Simulation summary

formula  symmetry  case  method  remark  result
gas-phase ligand-exchange reaction AlH(CH3)2 + SiCl(CH3)3 → AlH(CH3)Cl + Si(CH3)4  -  -  ωB97X-D3(BJ)  -  first reactant's reacting Al–C bond length 1.95 Å; Mayer bond order of the first reactant's reacting aluminum–carbon bond 1.06; Hirshfeld partial charge on the Al atom of the first reactant 0.55 e; length of the silicon–chlorine bond that reacts in the second reactant 2.08 Å; BO_Mayer(Si–Cl) of the reacting bond in reactant 2 1.09; Si Hirshfeld charge (reactant 2) 0.39 e
Ta4N3  #139  diffusion of interstitial Ru, vacancy-ordered rock-salt structure  optB86b-vdW on r²SCAN geometries  not checked against measurements; a lower path may be missing  Em in the (001) plane 2.95 eV; migration barrier in all three dimensions 3.62 eV; formation energy of the highest transition state for Ru migration, referenced to bulk Ru 8.70 eV
HfO2(001) (monoclinic, fluorinated, bridging F: 7.6 nm⁻²)  -  B atom (in B2H6; bonded to 4 H, and to Hf of the surface) of reacted B2H6 (rearranged), coverage 0.95 per nm²  r²SCAN ΔSCF on r²SCAN+rVV10 geometries  its lab check passed, but had no case like this; one of several forms of this termination; the surface is metastable, as it has a lower form; other products may be lower  EB(B 1s) (adsorbate-free surface E_vac = 0, calibrated to one experimental line) 194.06 eV
vitreous GeS2  -  reaction Ge-S + NH3 → Ge-NH2 + H-S of one molecule with one Ge-S bond, at one 2.22 Å bond picked as typical, with the attacked Ge bonded to 4 S, and the leaving S to 2 Ge at an angle of 100° to the bond  r²SCAN on r²SCAN+rVV10 geometries  not checked against measurements; a learned potential made the glass; other bonds change too  relative energy ΔE of the reactant complex (free gas + empty glass = 0) 0.12 eV
In dangling bond (back-bonded to two As and one O) near the HfO2/In-terminated InAs(001) interface  -  0.3 Å into the InAs from interface 1, the upper cation-terminated (001) face of InAs against HfO2, total charge 0, reaction: In• + HCl → In-Cl + H  LC-ωPBE  one path at one site in one model; the released atom ends up bonded, not free; an end point may not be fully relaxed; not checked against measurements  forward barrier height 0.14 eV
a shorted capacitor of polar (Pca21) Hf0.5Zr0.5O2 (001) between N-ended TiN(111) electrodes  -  8 cation planes thick, ordered alloy, rock-salt TiN strained to fit the film, abrupt single-domain model, polarization counted from cubic fluorite, with 1 O removed for each outermost cation at its top interface, polarized away from the top interface  PBEsol on r²SCAN+rVV10 geometries  not checked against measurements  electric field in the film perpendicular to the interfaces (positive in the polarisation direction) 11.3 MV/cm
Si-N bond scission by aqueous HF in SiF3-N(SiH3)2 (a model cluster for Si3N4)  -  2 further explicit waters, etchant at 1 mol/L, associative path  PBE0-D3(BJ)/SMD//B3LYP-D4  this method missed its lab check; no saddle was found, so a constrained structure stands in for it  G(TS4) − G(separated reactants) for Si-N cleavage at 25 °C -2.0 kJ mol⁻¹
Ge–O bond cleavage in Ge(OH)3-OSiH3 (a cluster model of SiGe oxide) by HF in aqueous solution  -  4 further explicit waters, etchant at 1 mol/L, associative path  r²SCAN-D4/SMD//B3LYP-D4  this method missed its lab check  ΔGPC relative to isolated reactants (T = 25 °C) 15.5 kJ mol⁻¹
Ti at the Σ11 (332)[1-10] symmetric tilt grain boundary in fcc Al  -  substituting for Al, 0.89 solute atoms per nm²  LAK + Landauer transport  the same calculation in r2SCAN missed its lab check on pure metals' clean boundaries; may not be converged  excess specific resistance relative to the clean boundary 0.090 fΩ m²; RA product 0.470 fΩ m²; average electron reflection coefficient 39.0 %; Landauer conductance per unit area 0.8296 ×10¹⁵ S/m²
zinc-blende GaAs  F-43m  Si on As's site next to a vacancy of Ga, charge -1, spin 1/2, about Cs symmetry, nucleus: As with 3 Ga at 2.46 Å, with the most spin  DD-PBE0 on HSE06 geometries  this charge is never the stable one; the isotropic part lacks core polarization  isotropic part of the ⁷⁵As hyperfine interaction 255 MHz; axial component T of the As-75 hyperfine tensor (A∥ = a_iso + 2T) 168 MHz
B diffusion along the Σ5 (310)[001] symmetric tilt grain boundary in bcc Mo  -  -  RPBE  the same calculation in r2SCAN missed its lab check  Q along [001] (formation + migration) 2.03 eV; Q along [1-30] (formation + migration) 2.03 eV; activation energy difference relative to bulk diffusion, along the easiest direction 0.83 eV; activation energy in the easiest direction minus the bulk value, plus the segregation energy -2.30 eV
reaction Ir(hfac)(CO)2* + H* → Ir(CO)2* + Hhfac* on Ir(100)  -  Hhfac: hexafluoroacetylacetone (enol), hfac: hexafluoroacetylacetonate  harmonic transition-state theory on rev-vdW-DF2  this method missed its lab check on barriers; the saddle is only one stage's, and another may be higher; the barrier may be too low, as DFT didn't follow the whole path; DFT didn't follow the whole path  200 °C forward rate constant per site at unit coverages, log10(k/s⁻¹) 2.4; 300 °C forward rate constant per site at unit coverages, log10(k/s⁻¹) 4.4; 400 °C forward rate constant per site at unit coverages, log10(k/s⁻¹) 5.7; log10 of the reverse reaction rate per site in s⁻¹ at unit coverages and 300 °C 0.3
Cl/Si0.5Ge0.5(100)-(2×1) at a coverage of one Cl on each dimer atom  -  etch step (*Si)GeCl3 + *Si-Cl → *Si-*Si + GeCl4(g), where the two that stay were already bonded before the step (GeCl4 leaving, with a neighbour's Cl; once the site has reacted with 2 HCl), at the Ge that starts bonded to Cl at 2.15, Cl at 2.15, Cl at 2.15 and Si at 2.43 Å, whose 2.43 Å bond breaks, 1.22 nm² cell  r²SCAN+rVV10  includes the strain of a crowded layer; one random arrangement of the alloy  outward dipole moment of the cell at the TS relative to the unreacted surface 0.43 e Å; Hirshfeld charge on the reacting Ge atom at the transition state 0.40 e; Hirshfeld charge on the reacting Cl atom at the transition state 0.03 e
amorphous In-Ga-Zn-O (In:Ga:Zn = 1:1:2)  -  O atom (neighbours Ga at 1.81 Å (which has 4 O), Ga at 1.99 Å (4 O), In at 2.13 Å (4 O); 2.36 Å from the defect) at an O vacancy with one H 2.2 Å away (charge -1; as H on metal; the missing O was bonded to 2 Ga and 1 Zn; the metals nearest to the vacant site are Ga at 1.6 Å, Zn at 1.7 Å, Ga at 2.7 Å, Zn at 3.1 Å and Zn at 3.2 Å)  HSE06 ΔSCF on r²SCAN geometries  not checked against measurements; a learned potential made the glass; metals trap two of the electrons, and in HSE06 such forms are almost never as stable as charge +1; includes a lasting rearrangement of the glass; without the cell's charged background, about 0.2 eV higher per unit of positive charge  O 1s core-level binding energy shift relative to the O average in the defect-free film -0.03 eV
RuAl  Pm-3m  Pd migration by the vacancy mechanism, starting from Pd on Al's site and a vacancy of Al, whose lowest pair has Pd moved to Ru's site, rich limits set by the pure elements or spontaneous vacancies, ignoring other compounds  RPBE on r²SCAN geometries  the same calculation in r2SCAN missed its lab check; a structure wasn't relaxed in its final electronic state; a lower, disordered structure isn't counted; an upper bound; the vacancy wasn't relaxed in its final electronic state; diffusion in real samples may be far faster  diffusion activation energy at the equilibrium vacancy concentration under Ru-rich conditions 4.81 eV; diffusion activation energy at the equilibrium vacancy concentration under Al-rich conditions 6.08 eV
gaseous BCl(NH2)2  -  name: diaminochloroborane  G0W0@ωB97X-D3(BJ)//ωB97X-D3(BJ)  -  binding energy of occupied level 1 counted down from the HOMO, degenerate levels counted once 10.0 eV; binding energy of occupied level 2 counted down from the HOMO, degenerate levels counted once 11.0 eV; binding energy of occupied level 3 counted down from the HOMO, degenerate levels counted once 11.5 eV; binding energy of occupied level 4 counted down from the HOMO, degenerate levels counted once 12.9 eV; binding energy of occupied level 5 counted down from the HOMO, degenerate levels counted once 13.6 eV; binding energy of occupied level 6 counted down from the HOMO, degenerate levels counted once 15.6 eV